GGA-PBEsol predicts that a neutral Ba interstitial in BaFe2Al9 (P6/mmm) (24-atom cell) has a density of states within about 0.4 eV of the Fermi level of 0.413 states/eV per atom. GGA-PBEsol gives a neutral Al vacancy in PdAl2 (Fm-3m) (48-atom cell) a density of states within about 0.4 eV of the Fermi level of 0.364 states/eV per atom. GGA-PBEsol predicts that the Cu$_{\mathrm{Ni}}$ defect (site 1 of 4) in Fe$_2$PtNi$_9$ (P4/mmm) (5.56% Cu doping) has a density of states within about 0.4 eV of the Fermi level of 1.066 states/eV per atom, a spin polarisation near the Fermi level of -47.93 %, a net spin moment of the cell of 21.4 μB and a largest spin moment on one atom of 2.818 μB. SCAN predicts that Ge$_5$C (P3m1) has a density of states within about 0.4 eV of the Fermi level of 0.095 states/eV per atom. r²SCAN+rVV10 gives a neutral S vacancy (site 4 of 4) in W3MoS4Te4 (Pm) (24-atom cell) a density of states within about 0.4 eV of the Fermi level of 0.306 states/eV per atom. GGA-PBE predicts that YB$_6$ (yttrium hexaboride) (Pm-3m) has a density of states within about 0.4 eV of the Fermi level of 0.119 states/eV per atom. r²SCAN+rVV10 predicts that a neutral Pt vacancy (next to 3 S and 3 Te) in Pt2SSe2Te (P3m1) (24-atom cell) has a density of states within about 0.4 eV of the Fermi level of 0.371 states/eV per atom. GGA-PBE gives the Si$_{\mathrm{Ni}}^{0}$ defect in PtNiSi$_2$ (Pmc2$_1$) (cell size N$_{atoms}$ = 32) a density of states within about 0.4 eV of the Fermi level of 0.300 states/eV per atom. GGA-PBEsol predicts that LiAgTaNbTe6 (Cm) has a density of states within about 0.4 eV of the Fermi level of 0.258 states/eV per atom and an energy of mixing from LiAgTa2Te6 and LiAgNb2Te6 in the C2/m structure of -0.288 meV/atom. rev-vdW-DF2 gives HfZrTiSe$_6$ (P3m1) a density of states within about 0.4 eV of the Fermi level of 0.222 states/eV per atom. LAK predicts that the Au$_{\mathrm{Pt}}$ defect in Cu3Au-type Pt$_3$Zn (substitution level 1/24) has a density of states within about 0.4 eV of the Fermi level of 0.764 states/eV per atom. WC gives HfZrN$_2$ (Pmma) a density of states within about 0.4 eV of the Fermi level of 0.251 states/eV per atom.